rhombohedral Ga5P3AsSb (R3m) was studied in r2SCAN0, where its computed electronic band gap equals 1.5 eV.